Crystal & System & Theory & Remark & Result \\
\hline
sulfur-doped SnO$_2$ (space group P42/mnm) with 3.12% of the oxygen substituted (1.7×10²¹ dopant atoms/cm³) & periodic array of neutral dopants, at the undoped r2SCAN lattice, a competing form, site symmetry mm2 & DFT (r2SCAN) & not checked against measurements & energy relative to the preferred form with site symmetry m 0.08 eV; average bond length around S 2.302 Å; shortest S nearest-neighbor distance 2.291 Å; longest bond length around S 2.308 Å; S offset from the regular lattice position 0.07 Å \\
N-doped 4H-SiC (P6₃mc, 1.3×10²¹ cm⁻³, 2.78% of Si sites substituted) & periodic array of neutral dopants, site beside 4 C (quasi-cubic), at the undoped r2SCAN lattice, third-lowest competing form, site symmetry 3m & DFT (r2SCAN) & not checked against measurements & energy relative to the preferred form with site symmetry m 0.38 eV; average bond length around N 1.777 Å; shortest N nearest-neighbor distance 1.686 Å; longest bond length around N 1.807 Å; N offset from the regular lattice position 0.04 Å; total spin moment per impurity 0.53 Bohr magnetons \\
monoclinic β-Ga$_2$O$_3$ (C2/m) with 4.17% of the Ga atoms replaced by Sb (1.6×10²¹ cm⁻³) & periodic array of neutral dopants, site beside 6 O, at the undoped r2SCAN lattice, second-lowest competing form, moved to the site beside 4 O, site symmetry m & DFT (r2SCAN) & not checked against measurements & energy relative to the preferred form with site symmetry m 0.35 eV; average bond length around Sb 2.046 Å; shortest Sb nearest-neighbor distance 2.002 Å; longest bond length around Sb 2.132 Å; Sb offset from the regular lattice position 0.22 Å \\
InGaZnO$_4$ (space group R3m) doped with 1.4×10²¹ cm⁻³ Nb on 11.1% of the In sites & crystal with Ga and Zn in separate layers, periodic array of neutral dopants, at the undoped r2SCAN lattice, a competing form, site symmetry m & DFT (r2SCAN) & not checked against measurements & energy relative to the preferred form with site symmetry m 0.09 eV; average bond length around Nb 2.168 Å; shortest Nb nearest-neighbor distance 2.056 Å; longest bond length around Nb 2.502 Å; Nb offset from the regular lattice position 0.28 Å; total spin moment per impurity 1.02 Bohr magnetons \\
monoclinic β-Ga$_2$O$_3$ (C2/m) with 4.17% of the Ga atoms replaced by La (1.6×10²¹ cm⁻³) & periodic array of neutral dopants, site beside 6 O, at the undoped r2SCAN lattice, a competing form, moved to the site beside 4 O, site symmetry m & DFT (r2SCAN) & not checked against measurements & energy relative to the preferred form with site symmetry m 0.55 eV; average bond length around La 2.170 Å; shortest La nearest-neighbor distance 2.156 Å; longest bond length around La 2.208 Å; La offset from the regular lattice position 0.05 Å \\